MgO2Zn in P-4m2, under biaxial strain of +1.2% in the (001) plane | DFT (PBE) | electron effective mass: 0.26 m_e
AlAs2Ga2N in I-4m2 | PET-OMAD-S (machine-learned potential) | formation energy: -0.2 eV/atom
Ge5Si11 in Pm, under biaxial strain of -1% in the (001) plane | Tersoff (force field) | volume: 20 Å³/atom
BiClTe in P6_3mc | r2SCAN+D3(BJ) | lattice constant a: 4.262 Å | lattice constant c: 12.64 Å | density: 6.215 g/cm³ | mean distance to the nearest neighbour: 2.987 Å | shortest distance from Bi to its first shell of neighbours: 2.973 Å | longest distance from Bi to its first shell of neighbours: 3.013 Å [measured: a = 4.241 Å]
In4S5Se in C2, under biaxial strain of +0.8% in the (010) plane | DFT (PBE) | volume: 24 Å³/atom
CMo5N7Ti3 in Cm, under biaxial strain of +1.2% in the (010) plane | PET-OMAD-S (machine-learned potential) | volume: 10 Å³/atom
ScGaN2 in P3m1 | GW (G0W0@LDA) | theoretical band gap: 3.2 eV
SrCoSi2O6 in C2/c | DFT (r2SCAN) | theoretical gap between filled and empty bands at the mesh's k-points, which can be wider than the band gap (0 if under 0.1 eV): 1.26 eV
Mo2NiSi2V in Pmma | SevenNet-0 (machine-learned potential) | bulk modulus: 202 GPa
GaInSc2Se6 in R3 | DFT (r2SCAN) | theoretical band gap: 0.7 eV
GaN4Sc3 in Pmmm | PET-MAD-S 1.6 (machine-learned potential) | volume: 11 Å³/atom
PdRh in P4/mmm, -3.6% axial strain along [110] at fixed cross-section | DFT (LDA) | density of states within about 0.2 eV of the Fermi level: 1.705 states/eV per atom | mean Fermi velocity: 3.661 10⁵ m/s
CoNiGeSi in P21, +2% biaxial strain in the (001) plane, other dimensions held | rev-vdW-DF2 | density of states within about 0.2 eV of the Fermi level: 0.522 states/eV per atom
Li2NPbSb in P4/mmm | RPBE | bulk modulus: 48 GPa
B2BaO6Zr in R-3 | DFT (r2SCAN) | theoretical band gap: 4.8 eV
TaMoSe4 in Pmmn | PBE+D3(BJ) | lattice constant a: 3.352 Å | lattice constant b: 12.56 Å | lattice constant c: 5.820 Å | density: 8.035 g/cm³ | mean distance to the nearest neighbour: 2.552 Å | shortest distance from Mo to its first shell of neighbours: 2.546 Å